Simulation summary

Task: estimate the r²SCAN+rVV10 result for KThMg2P2N (P4/nmm, #129).
Answer: formation enthalpy -1.2 eV per atom

Q: What does DFT-PBEsol give for Zr10Ir3Bi3O2 (P-62m)?
A: The formation enthalpy is -1.0 eV per atom.